Computed values

compound  case  theory  remark  result
CH2C(O)CHC(CH2)O* on Rh(211)  -  RPBE//rev-vdW-DF2  the same calculation in rev-vdW-DF2 missed its lab check  formation energy (against CH4(g), H2O(g) and H2(g)) 6.92 eV
Si32P4O74 model of phosphosilicate glass with one phosphorus atom per eight silicon atoms  one CH4 molecule, energetically preferred site in one glass model, centered 3.07 Å from the nearest atom of the unperturbed network, closest approach H–O at 2.73 Å, guest at rest  r2SCAN+rVV10  the glass is a bond-switching model  Bader charge of the molecule 0.01 e; longest bond length in the molecule 1.092 Å; largest displacement of an atom of the glass 0.12 Å; strain energy of the glass 0.01 eV
initially clean amorphous InGaZnO4 after adsorption of 1.7 HCl/nm²  removal of one surface atom as H2O(g), periodic surface cell, 1.16 nm² in area  rev-vdW-DF2//r2SCAN+rVV10  not checked against measurements; a rebuilt layer, which a real surface needn't reach; an upper bound; one patch of a glass that a learned potential made  removal energy (at the easiest site found, with any ligands taken from the surface) 2.09 eV
glassy Al2O3  reaction Al-O + H2 → Al-H + H-O of one molecule with one Al-O bond, with the unreacted molecule adjacent to a single typical 1.78 Å bond, target Al 5-fold coordinated by O, leaving O 3-fold by Al at 129° and 136° to the bond  r2SCAN+rVV10  a learned potential made the glass  distance from the attacked Al to the leaving O 1.78 Å; distance from the attacked Al to the molecule's attacking H 3.15 Å; distance from the molecule's attacking H to the transferred H 0.74 Å; distance from the leaving O to the transferred H 2.63 Å